{"compound": "free pair of neutral calcium and chromium atoms", "system": "lowest-lying state found, unrestricted orbitals", "method": "scalar-relativistic CCSD(T)", "remark": "unlike r2SCAN's", "net number of unpaired spins (0.9 Å apart)": 0.00, "net number of unpaired spins (1.1 Å apart)": 2, "net number of unpaired spins (1.2 Å apart)": 2, "net number of unpaired spins (1.3 Å apart)": 2, "net number of unpaired spins (1.4 Å apart)": 2, "net number of unpaired spins (1.5 Å apart)": 2}
{"compound": "free pair of neutral sulfur and zirconium atoms", "system": "lowest-lying state found, unrestricted orbitals", "method": "scalar-relativistic Hartree-Fock", "remark": "unlike r2SCAN's", "net number of unpaired spins (0.2 Å apart)": 2, "net number of unpaired spins (0.25 Å apart)": 2, "net number of unpaired spins (0.3 Å apart)": 2, "net number of unpaired spins (0.35 Å apart)": 2, "net number of unpaired spins (1 Å apart)": 4, "net number of unpaired spins (1.1 Å apart)": 4}